Calculated properties

The (100) surface of Sr2HfRuO6 [I4/m] (11.2 Å film) was studied in DFT-PBEsol, where its mean nearest-neighbour (NN) spacing equals 2.064 Å, its height difference between the highest and lowest nuclei in the film equals 10.53 Å and its minimum atomic pair distance r_min equals 1.817 Å.

The (001) face of rutile VO2 (thickness t = 5.6 Å) was studied in DFT-PBEsol, where its mean nearest-neighbour (NN) spacing equals 1.773 Å, its height difference between the highest and lowest nuclei in the film equals 4.415 Å and its minimum atomic pair distance r_min equals 1.738 Å.

Within DFT-PBEsol, the (010) face of monoclinic Li2FeCoO4 [C2/m, #12] (thickness t = 4.2 Å) is found to have a mean nearest-neighbour (NN) spacing of 1.868 Å, a height difference between the highest and lowest nuclei in the film of 2.790 Å and a minimum atomic pair distance r_min of 1.808 Å.

Within DFT-PBEsol, the (010) face of monoclinic ScCu2InO4 [C2/m, #12] (thickness t = 6.5 Å) is found to have a mean nearest-neighbour (NN) spacing of 1.876 Å, a height difference between the highest and lowest nuclei in the film of 4.902 Å and a minimum atomic pair distance r_min of 1.812 Å.

A (100) film of Ta3Ga2 (about 10 Å thick, with Pb for the outermost Ga) was studied in DFT-PBEsol, where its mean nearest-neighbour (NN) spacing equals 2.647 Å, its thickness between the outermost atoms equals 9.834 Å and its substituent–host nearest-neighbor distance in the film equals 2.873 Å.

The (010) face of monoclinic TaAsO [P21/c, #14] (thickness t = 8.4 Å) was studied in DFT-r2SCAN, where its mean nearest-neighbour (NN) spacing equals 2.159 Å, its height difference between the highest and lowest nuclei in the film equals 7.370 Å and its minimum atomic pair distance r_min equals 1.856 Å.

A slab model of the (001) surface of MgZnO2 (about 11 Å thick, with mercury in place of the outermost zinc) was studied in DFT-PBEsol, where its mean nearest-neighbour (NN) spacing equals 2.094 Å, its thickness between the outermost atoms equals 10.13 Å and its substituent–host nearest-neighbor distance in the film equals 2.158 Å.

A slab model of the (100) surface of Pt2GeSi (approximately 8 Å in thickness, {110}-oriented in the parent tetragonal frame, tin in place of the outermost germanium) was studied in DFT-PBE, where its mean nearest-neighbour (NN) spacing equals 2.491 Å, its thickness between the outermost atoms equals 6.565 Å and its substituent–host nearest-neighbor distance in the film equals 2.619 Å.

The (11-20) face of rhombohedral GaAl3Sb4 [R3m, #160] (thickness t = 11.0 Å) was studied in DFT-PBE, where its mean nearest-neighbour (NN) spacing equals 2.681 Å, its height difference between the highest and lowest nuclei in the film equals 9.347 Å and its minimum atomic pair distance r_min equals 2.659 Å.

The (11-20) face of rhombohedral Ga3In2Sb5 [R3m, #160] (thickness t = 6.7 Å) was studied in DFT-PBEsol, where its mean nearest-neighbour (NN) spacing equals 2.698 Å, its height difference between the highest and lowest nuclei in the film equals 5.231 Å and its minimum atomic pair distance r_min equals 2.628 Å.

The (11-20) surface of B2NP [P3m1] (8.6 Å film) was studied in DFT-PBEsol, where its mean nearest-neighbour (NN) spacing equals 1.627 Å, its height difference between the highest and lowest nuclei in the film equals 8.030 Å and its minimum atomic pair distance r_min equals 1.447 Å.

The (11-20) surface of InGaN2 [R3m] (8.5 Å film) was studied in DFT-PBE, where its mean nearest-neighbour (NN) spacing equals 1.977 Å, its height difference between the highest and lowest nuclei in the film equals 7.171 Å and its minimum atomic pair distance r_min equals 1.876 Å.

The (100) surface of LiAgF2 [Pmn21] (6.3 Å film) was studied in DFT-PBE, where its mean nearest-neighbour (NN) spacing equals 1.915 Å, its height difference between the highest and lowest nuclei in the film equals 5.113 Å and its minimum atomic pair distance r_min equals 1.793 Å.

The (100) surface of NiAl [C2/m] (16.0 Å film) was studied in DFT-r2SCAN, where its mean nearest-neighbour (NN) spacing equals 2.428 Å, its height difference between the highest and lowest nuclei in the film equals 14.40 Å and its minimum atomic pair distance r_min equals 2.384 Å.

Within DFT-PBEsol, the (11-20) surface of Na2Li2TeSe [R3m] (4.7 Å film) is found to have a mean nearest-neighbour (NN) spacing of 2.676 Å, a height difference between the highest and lowest nuclei in the film of 3.087 Å and a minimum atomic pair distance r_min of 2.518 Å.

The (110) face of cubic Li2IrGa [F-43m, #216] (thickness t = 4.2 Å) was studied in DFT-PBEsol, where its mean nearest-neighbour (NN) spacing equals 2.501 Å, its height difference between the highest and lowest nuclei in the film equals 3.010 Å and its minimum atomic pair distance r_min equals 2.412 Å.